First-principles data

Task: estimate the PBE0-D3(BJ)//ωB97X-D3(BJ) result for the gas-phase dissociative electron attachment e⁻ + AlMe2(OPh) → AlMe2⁻ + OPh (remark: not checked against measurements).
Answer: reaction threshold energy from thermochemistry at 0 K 3.37 eV

Task: estimate the RPBE//r²SCAN+rVV10 result for the reaction Ga* + ZrCl4(g) → [1 Zr in Ga's place, with 1 Cl adsorbed]* + GaCl3(g) at a top Ga atom (originally bonded to 3 O) on pristine β-Ga₂O₃(010) (1.37 nm² cell) (remark: not checked against measurements; the surface is metastable, as it has a lower form).
Answer: calculated reaction energy of the conversion reaction -2.38 eV

Q: What does r²SCAN+rVV10 give for a free-standing (111) film of 5 cation layers cut from cubic P-43m HfO2 (with 4 H2O taken up on each face per 44 Å² cell) (remark: not checked against measurements; the film left that phase as it relaxed, and what it became depends on the search; some molecules are loosely bound and turn easily; sensitive to the arrangement of H)?
A: The relative change in interlayer spacing from the bulk value for cation layers 1 and 2 (layer 1 at the face with the higher vacuum level) is 5.7 %, the relative change in interlayer spacing from the bulk value for cation layers 2 and 3 (layer 1 at the face with the higher vacuum level) is 6.2 %, the relative change in interlayer spacing from the bulk value for cation layers 3 and 4 (layer 1 at the face with the higher vacuum level) is 6.5 % and the relative change in interlayer spacing from the bulk value for cation layers 4 and 5 (layer 1 at the face with the higher vacuum level) is 6.5 %.

Q: What does r2SCAN meta-GGA give for an O atom (bonded to 2 In, 1 Ga and 1 Zn; 2.87 Å from the defect) at an O vacancy holding two H (charge +2; as one H on metal and a hydroxyl; the missing O was bonded to 2 In and 1 Ga; nearest metals Ga at 1.9 Å, In at 2.0 Å, In at 2.3 Å, Ga at 3.3 Å and Zn at 3.6 Å) in amorphous InGaZnO4 (cooled at 3 K/ps) (remark: not checked against measurements; a learned potential made the glass; without the cell's charged background, about 0.2 eV higher per unit of positive charge; with the core hole its sign may differ)?
A: The ΔE_B(O 1s, initial state) with respect to the pristine-film O average is 0.39 eV and the initial-state O 1s core-level shift (CLS) from the same atom's binding energy in the pristine structure is 0.03 eV.

Task: estimate the r²SCAN+rVV10 result for free-standing 2H-MoTe₂ monolayer containing Nb_Mo beside V_Te (remark: such values missed their lab check).
Answer: (1-/0) charge transition level above the VBM 0.40 eV, (1-/0) charge transition level below the CBM 0.78 eV, (0/-1) charge transition level relative to the vacuum level -4.68 eV, (2-/1-) charge transition level above the VBM 1.67 eV, (2-/1-) charge transition level below the CBM -0.50 eV and (-1/-2) charge transition level relative to the vacuum level -3.41 eV

Task: estimate the detailed balance with unit sticking on r²SCAN+rVV10//rev-vdW-DF2 result for CH3C(CH3)NH adsorbed on N-terminated ε-TaN(10-11) (remark: the same calculation in rev-vdW-DF2 missed its lab check on binding energies).
Answer: log10 of the thermal desorption rate constant k_des in s⁻¹ at 200 °C -16.2, log10 of the thermal desorption rate constant k_des in s⁻¹ at 300 °C -10.2 and log10 of the thermal desorption rate constant k_des in s⁻¹ at 400 °C -5.9

Q: What does ωB97M-V/SMD//B3LYP-D4 give for the aqueous cleavage of the Si-O bond of Si(CH2SiH3)(OH)2-OSiH3 (a cluster model of a low-k film or a silane's monolayer) by HF (3 further explicit waters, etchant at 1 mol/L, associative path) (remark: this method missed its lab check)?
A: The electronic energy of the product complex relative to the isolated reactants is -48.3 kJ mol⁻¹.

Q: What does r²SCAN + Boltzmann transport give for fcc Cu(111) with an ordered adlayer of one H atom per primitive surface cell (primitive surface cell) (remark: this method missed its lab check; the layer's order was imposed; the layer has no moiré or disorder to scatter from)?
A: The 1 - p (0 for a specular surface) is 0.198 and the excess resistivity × film thickness per surface, thick-film limit is 2.31 μΩ cm nm.

Q: What does r²SCAN + T-matrix and Boltzmann transport give for As on N's site in beta-Si3N4 in P63/m (6h N site, charge +2, As relaxed off the site, like an interstitial beside a vacancy, no free-carrier scattering, 1e20 defects/cm³) (remark: this method missed its lab check on dopants that give free carriers; the defect's scattering is probably a little low; this method makes the pure crystal's conductivity far too high)?
A: The average rate of phonon scattering by defects at 2 THz is 12 ns⁻¹, the average rate of phonon scattering by defects at 3 THz is 290 ns⁻¹, the average rate of phonon scattering by defects at 4 THz is 380 ns⁻¹, the average rate of phonon scattering by defects at 6 THz is 210 ns⁻¹, the average rate of phonon scattering by defects at 8 THz is 180 ns⁻¹ and the average rate of phonon scattering by defects at 12 THz is 190 ns⁻¹.

Q: What does PBEsol ΔSCF on r²SCAN+rVV10 geometries give for a surface Al atom (bonded to 3 O, and to S of the adsorbate; 0.3 Å above the adsorbate-free surface's top heavy atom) beside intact adsorbed EtSH on clean α-Al₂O₃(0001) surface (coverage 0.73 per nm²) (remark: its lab check passed, but had no case like this; its calibration, in a metal, may not carry over)?
A: The Al 2p3/2 core-electron binding energy (CEBE) from the adsorbate-free substrate's vacuum level on a scale anchored to one measured line is 78.31 eV.

Task: estimate the r²SCAN+rVV10//rev-vdW-DF2 result for the dissociation step *Ti(NH₂)Cl₄ → *TiCl₄ + *NH₂ on the (100) facet of TiN terminated by both N and Ti (remark: this method puts whole depositions too far uphill).
Answer: ΔE_r (each adsorbed species calculated separately) -0.01 eV

Q: What does scalar-relativistic MP2 give for the mercury–thallium neutral-atom pair in isolation (lowest electronic state found, spin-unrestricted) (remark: unlike r2SCAN's)?
A: The excess of α over β electrons at an interatomic distance of 1.5 Å is 1.